First-principles data

AlCu2TeSe2 (Cmc21), (110) surface plane, 11.9 Å slab
functional: HISS
remark: doubtful: it includes the strain energy of another functional's geometry
γ_surf: 0.40 J/m2

TaAuAl intermetallic (P4/nmm), (001) surface plane, 8.7 Å slab
functional: HSE06
remark: doubtful: it includes the strain energy of another functional's geometry
γ_surf: 1.06 J/m2

TiCu2Ga intermetallic (Fm-3m), (110) surface plane, 4.2 Å slab
functional: PBEsol
γ_surf: 1.76 J/m2

Ta2Nb (I4/mmm), (100) surface, 6.6 Å film
functional: HSE06
remark: doubtful: it includes the strain energy of another functional's geometry
γ_surf: 2.79 J/m2

Fe2Co3Pt5 intermetallic (P4/mmm), (110) surface plane, 3.8 Å slab
functional: r2SCAN
γ_surf: 2.18 J/m2

CoSn2 intermetallic (I4/mcm), (101) surface plane, 8.2 Å slab
functional: vdW-DF-C09
remark: doubtful: it includes the strain energy of another functional's geometry
γ_surf: 1.12 J/m2

palladium zirconium arsenide PdZrAs2 (P4/nmm), (100) surface plane, 3.9 Å slab
functional: PET-OMat-S (machine-learned potential)
γ_surf: 0.93 J/m2

Ni3Ti3Ge2Si (P-62m), (10-10) surface plane, 21.3 Å slab
functional: r2SCAN
γ_surf: 2.37 J/m2

TaNb6Mo2 (C2/m), (100) surface, 4.9 Å film
functional: HSE06
remark: doubtful: it includes the strain energy of another functional's geometry
γ_surf: 2.90 J/m2

Pt8Ag intermetallic (P-31m), (10-10) surface plane, 8.3 Å slab
functional: PET-OMAD-S (machine-learned potential)
γ_surf: 2.21 J/m2

Zr6C3O2 (C2/m), (110) surface plane, 9.4 Å slab
functional: HSE06
remark: doubtful: it includes the strain energy of another functional's geometry
γ_surf: 2.61 J/m2

CdAlSbS (R3m), (11-20) surface, 4.3 Å film
functional: N12
remark: doubtful: it includes the strain energy of another functional's geometry
γ_surf: 0.30 J/m2

titanium gallium carbide Ti2GaC (R3m), (11-20) surface plane, 9.1 Å slab
functional: PET-OMAD-S (machine-learned potential)
γ_surf: 2.38 J/m2

magnesium hafnium oxide Mg2HfO4 (C2/m), (010) surface plane, 8.2 Å slab
functional: PBEsol
γ_surf: 1.53 J/m2

SrSiAs2 (I-42d), (110) surface plane, 7.5 Å slab
functional: N12-SX
remark: doubtful: it includes the strain energy of another functional's geometry
γ_surf: 0.53 J/m2

Ta2WB2 (P4/mbm), (100) surface, 9.1 Å film
functional: AM05
remark: doubtful: it includes the strain energy of another functional's geometry
γ_surf: 4.21 J/m2

LiPoO2Br (P21/m), (001) surface plane, 7.2 Å slab
functional: SG4
remark: doubtful: it includes the strain energy of another functional's geometry
γ_surf: 0.72 J/m2

Co4Ni5 intermetallic (I4/mmm), (001) surface plane, 3.5 Å slab
functional: r2SCAN
γ_surf: 2.45 J/m2

MoRu2Ni2 (I4mm), (110) surface, 7.4 Å film
functional: PBEsol
γ_surf: 2.89 J/m2

Ni3AuBi8 (R-3), (0001) surface, 7.5 Å film
functional: WC
remark: doubtful: it includes the strain energy of another functional's geometry
γ_surf: 0.90 J/m2

Al2Cs2P2S (C2/m), (010) surface plane, 9.9 Å slab
functional: r2SCAN
γ_surf: 0.45 J/m2

Ni3Al intermetallic (Pmmn), (100) surface plane, 8.1 Å slab
functional: HSE12s
remark: doubtful: it includes the strain energy of another functional's geometry
γ_surf: 1.93 J/m2

cesium bismuth fluoride CsBi2F7 (Cmmm), (100) surface plane, 7.3 Å slab
functional: HISS
remark: doubtful: it includes the strain energy of another functional's geometry
γ_surf: 0.24 J/m2

Al3In2P3As2 (Imm2), (010) surface plane, 8.1 Å slab
functional: HSE06
γ_surf: 0.77 J/m2